Computed values

dimerized Si0.5Ge0.5(100) with OH at the Si end and H at the Ge end of each dimer, on alternating sides of the row, etch step (*Ge)2(*GeH)Si(OH) + H2O(g) + H2O(g) → (*Ge)2Si(OH)2 + *GeH2 + H2O(g) (H2O breaking the Si-Ge dimer bond, with a second H2O as the proton's relay), at the Si atom initially bonded to one O (1.66 Å) and three Ge (2.39, 2.39, 2.46 Å), 2.46 Å bond cleaved, 1.22 nm² surface cell
functional: HSE06-D3(BJ)//r2SCAN+rVV10
remark: its k-points omit Γ, so the gap may be too wide; one random arrangement of the alloy
calculated thin-slab energy gap before the reaction step, taking surface states into account: 1.89 eV
pre-reaction highest occupied energy level of the slab with respect to vacuum: -4.98 eV
vacuum-referenced lowest unoccupied eigenvalue of the slab prior to the step: -3.10 eV
calculated E_g of the thin slab at the TS, surface states included: 1.88 eV
calculated band gap E_g of the thin slab after reaction (surface states included, any gas-phase product removed): 1.90 eV
E_HOMO of the reacted slab (E_vac = 0, any gas product removed): -5.18 eV

(101) face of α-cristobalite (SiO2) bearing 4.9 single silanols (≡Si–OH) per square nanometre, reaction O-Ta(NMe2)4* + H2S → O-Ta(NMe2)3(SH)* + HNMe2 (co-reactant's ligand exchange; following O-H* + Ta(NMe2)5 → O-Ta(NMe2)4* + HNMe2; the grafted Ta is bonded to one O of the surface), lateral cell size 1.63 nm²
functional: r2SCAN+rVV10
calculated E_LUMO − E_HOMO of the thin slab before the step (surface states counted): 3.81 eV
calculated thin-slab E_g at the TS including surface states: 3.76 eV
calculated band gap of the thin slab after the reaction step (surface states included, any gas-phase product removed): 3.72 eV

hydroxylated α-Al2O3(0001) surface bearing 15.3 bridging OH per nm², reaction O-H* + (O)2Zr(NMe2)2* → (O)3Zr(NMe2)* + HNMe2 (later ligand exchange; following O-H* + Zr(NMe2)4 → O-Zr(NMe2)3* + HNMe2 and then O-H* + O-Zr(NMe2)3* → (O)2Zr(NMe2)2* + HNMe2; the grafted Zr is bonded to two O and one OH of the surface), lateral cell size 1.37 nm²
functional: HSE06-D3(BJ)//r2SCAN+rVV10
calculated E_LUMO − E_HOMO of the thin slab before the step (surface states counted): 4.03 eV
vacuum-aligned highest occupied eigenvalue of the initial slab: -4.96 eV
lowest unoccupied eigenvalue of the slab prior to the step (E_vac = 0): -0.93 eV
calculated thin-slab E_g at the TS including surface states: 4.36 eV
calculated band gap of the thin slab after the reaction step (surface states included, any gas-phase product removed): 4.44 eV
post-reaction HOMO level of the slab relative to E_vac (any gaseous by-product removed): -5.31 eV

AlN(10-10), with one NH2 on each top Al and one H on each top N, etch step *NH + HI(g) → I (held as an anion, near the surface but with no covalent bond to it) + *NH-H (HI splitting its H-I bond), 0.93 nm² cell
functional: HSE06-D3(BJ)//r2SCAN+rVV10
calculated thin-slab energy gap before the reaction step, taking surface states into account: 4.91 eV
pre-reaction highest occupied energy level of the slab with respect to vacuum: -5.93 eV
vacuum-referenced lowest unoccupied eigenvalue of the slab prior to the step: -1.01 eV

hydroxylated monoclinic ZrO2(-111) surface bearing 4.5 bridging OH per nm², reaction O-Zr(OtBu)3* + H2O → O-Zr(OH)(OtBu)2* + tBuOH (co-reactant's ligand exchange; following O-H* + Zr(OtBu)4 → O-Zr(OtBu)3* + tBuOH; the grafted Zr is bonded to two O of the surface), lateral cell size 1.33 nm²
functional: HSE06-D3(BJ)//r2SCAN+rVV10
calculated E_LUMO − E_HOMO of the thin slab before the step (surface states counted): 5.48 eV
vacuum-aligned highest occupied eigenvalue of the initial slab: -6.69 eV
lowest unoccupied eigenvalue of the slab prior to the step (E_vac = 0): -1.22 eV
calculated thin-slab E_g at the TS including surface states: 5.44 eV
calculated band gap of the thin slab after the reaction step (surface states included, any gas-phase product removed): 5.50 eV
post-reaction HOMO level of the slab relative to E_vac (any gaseous by-product removed): -6.73 eV

NH2/OH/NH-terminated a-Si2N2O (1.7, 3.4 and 3.4 groups/nm², respectively), etch step (*O)SiF3 + HF(g) → *OH + SiF4(g) (HF breaking the last Si-O back bond, with a neighbouring group of the surface as the proton's relay; once the site has reacted with 2 HF; the site also has a dative bond to *NH2), at the Si (initially F 1.64/1.64/1.67 Å, N 1.74 Å, O 1.77 Å) where the 1.77 Å bond breaks, 1.18 nm² cell area
functional: HSE06-D3(BJ)//r2SCAN+rVV10
remark: its edge-sharing tetrahedra may be unusually reactive; one patch of a glass that a learned potential made; one site of one small amorphous model; other bonds change too; the reference surface relaxed to a lower form; the surface is metastable, as it has a lower form
calculated band gap E_g of the thin slab after reaction (surface states included, any gas-phase product removed): 4.84 eV
E_HOMO of the reacted slab (E_vac = 0, any gas product removed): -5.65 eV
bottom of the slab's unoccupied states relative to vacuum at the end of the step, with any evolved gas removed: -0.81 eV

Ge(111), with one H on each top Ge atom, etch step (*Ge)SiH2(OH) + HF(g) → *GeH + SiH2F(OH)(g) (HF breaking the last Si-Ge back bond), 1.25 nm² cell
functional: HSE06-D3(BJ)//r2SCAN+rVV10
remark: its k-points omit Γ, so the gap may be too wide
calculated thin-slab energy gap before the reaction step, taking surface states into account: 1.82 eV
pre-reaction highest occupied energy level of the slab with respect to vacuum: -5.03 eV
vacuum-referenced lowest unoccupied eigenvalue of the slab prior to the step: -3.21 eV
calculated E_g of the thin slab at the TS, surface states included: 1.83 eV
calculated band gap E_g of the thin slab after reaction (surface states included, any gas-phase product removed): 1.82 eV
E_HOMO of the reacted slab (E_vac = 0, any gas product removed): -4.87 eV

(10-10) surface of GaN with one NH2 group on each outermost gallium atom and one hydrogen atom on each outermost nitrogen atom, reaction N-H* + AlMe3 → N-AlMe2* + CH4 (first ligand exchange), lateral cell size 0.99 nm²
functional: HSE06-D3(BJ)//r2SCAN+rVV10
calculated E_LUMO − E_HOMO of the thin slab before the step (surface states counted): 3.57 eV
vacuum-aligned highest occupied eigenvalue of the initial slab: -5.72 eV
lowest unoccupied eigenvalue of the slab prior to the step (E_vac = 0): -2.15 eV
calculated band gap of the thin slab after the reaction step (surface states included, any gas-phase product removed): 3.23 eV
post-reaction HOMO level of the slab relative to E_vac (any gaseous by-product removed): -6.16 eV
position of the reacted slab's lowest empty electronic state relative to E_vac after release of any product gas: -2.93 eV

bare β-Si3N4(0001), reaction BCl3 → BCl2* + Cl* (dissociative adsorption), lateral cell size 1.50 nm²
functional: HSE06-D3(BJ)//r2SCAN+rVV10
calculated E_LUMO − E_HOMO of the thin slab before the step (surface states counted): 3.77 eV
vacuum-aligned highest occupied eigenvalue of the initial slab: -6.76 eV
lowest unoccupied eigenvalue of the slab prior to the step (E_vac = 0): -2.99 eV
calculated thin-slab band gap including surface states with the products adsorbed: 3.74 eV

clean Si(001)-2×1, with its top layer of P, neutral Sb atom on Si's site, 2.36 nm² cell
functional: HSE06-D3(BJ)//r2SCAN+rVV10
remark: a carrier lies partly on the slab's underside; its k-points omit Γ, so the gap may be too wide
calculated E_g of the slab (surface states included) with Sb in layer 2: 0.62 eV
top of the occupied states of the slab with Sb in the second atomic layer, relative to vacuum: -5.33 eV
lowest empty level of the slab with Sb in the second atomic layer, with respect to the vacuum level: -4.71 eV

hydroxylated monoclinic HfO2(001) surface bearing 7.6 bridging OH per nm², reaction O-H* + O-Ta(NMe2)4* → (O)2Ta(NMe2)3* + HNMe2 (later ligand exchange; following O-H* + Ta(NMe2)5 → O-Ta(NMe2)4* + HNMe2; the grafted Ta is bonded to two O and one OH of the surface), lateral cell size 1.06 nm²
functional: HSE06-D3(BJ)//r2SCAN+rVV10
calculated E_LUMO − E_HOMO of the thin slab before the step (surface states counted): 3.91 eV
vacuum-aligned highest occupied eigenvalue of the initial slab: -5.38 eV
lowest unoccupied eigenvalue of the slab prior to the step (E_vac = 0): -1.47 eV
calculated thin-slab E_g at the TS including surface states: 3.24 eV

Cl-terminated Si(100)-(2×1) (one Cl per dimer atom), etch step (*Si)2(*SiCl)SnCl → the surface without it + SnCl2(g) (SnCl2 leaving, with its neighbour's Cl; Sn in place of the reacting Si atom), 1.18 nm² slab model
functional: HSE06-D3(BJ)//r2SCAN+rVV10
remark: for the first to leave a perfect terrace; its k-points omit Γ, so the gap may be too wide; other bonds change too
calculated band gap E_g of the thin slab after reaction (surface states included, any gas-phase product removed): 1.13 eV
E_HOMO of the reacted slab (E_vac = 0, any gas product removed): -6.32 eV
bottom of the slab's unoccupied states relative to vacuum at the end of the step, with any evolved gas removed: -5.19 eV